Simulation summary

formula & symmetry & system & theory & remark & E_vac − E_CBM [eV] \\
\hline
GaInNAs & Pmc2_1, No. 26 & (110) surface plane, 16.4 Å film & LDA & - & 5.0 \\
LiNaTe & Pnma, No. 62 & (100) surface plane, 11.4 Å film & TPSS & - & 3.5 \\
VNbO4 & I41/a & (001) surface, 5.1 Å film & r2SCAN & - & 4.8 \\
ordered GeS0.5Te0.5 & P2_1/m, No. 11 & (100) surface plane, 5.8 Å film & LAK & doubtful: the cell's symmetry or starting geometry may have kept it from a lower structure & 3.1 \\
magnesium boron nitride & P6_3/m, No. 176 & (0001) surface plane, 6.7 Å film & r2SCAN & - & 2.6 \\
calcium nitride hydride & Fd-3m, No. 227 & (110) surface plane, 8.8 Å film & r2SCAN & - & 1.2 \\
UO2F2 & R-3m & sheet, 3 layers & r2SCAN+rVV10+SOC & - & 6.8 \\
MgCaSrAsSb & Cmc2_1, No. 36 & (100) surface plane, 9.0 Å film & vdW-DF3-opt2 & - & 3.4 \\
CrRbSe2 & R3m, No. 160 & (11-20) surface plane, 5.7 Å film & BLYP & - & 2.5 \\
InAlAsSb & P3m1 & (11-20) surface, 10.8 Å film & HLE16 & - & 4.7 \\
Sn2Pb2S3Se & P4mm, No. 99 & (110) surface plane, 14.7 Å film & r2SCAN & - & 3.4 \\
CaSn2Te3 & P-3m1 & (10-10) surface, 15.4 Å film & PBEsol & - & 4.1 \\
GaIn4As2Sb3 & Imm2, No. 44 & (010) surface plane, 8.9 Å film & r2SCAN & - & 4.2 \\
LaBS3 & P2_1/m, No. 11 & (100) surface plane, 5.0 Å film & LAK & - & 3.6 \\
MnCa2I6 & - & bromine-for-iodine substitution (Br_I) in a sheet, 1 in 24 & r2SCAN & - & 3.4 \\
Ag2S3 & Fdd2, No. 43 & (100) surface plane, 6.0 Å film & HSE06 & - & 4.4 \\
CdK2GeSe4 & I-42m, No. 121 & (100) surface plane, 7.9 Å film & r2SCAN+D3(BJ) & - & 3.4 \\
GeSiC & I4_1md, No. 109 & (110) surface plane, 3.6 Å film & PBEsol & - & 4.4 \\
Hf2ZrSnS8 & Pm & sheet, 1 layer & TM & - & 5.5 \\
V2MgO2F8 & C2/m, No. 12 & 2D form, 2 layers & LDA & - & 6.6 \\
Pb3TeO4I2 & Amm2 & (010) surface, 8.6 Å film & PBEsol & - & 4.8 \\
AlGa3P3Sb & R3m, No. 160 & (11-20) surface plane, 7.9 Å film & PBEsol & - & 4.2 \\
In2Sr2O5 & - & (100)-oriented film, about 14 Å thick (on the ordered crystal's own axes), with Ba for the outermost Sr & HSE06 & - & 1.4 \\
RuCa2H6 & Fm-3m, No. 225 & (111) surface plane, 8.2 Å film & PBEsol & - & 1.5 \\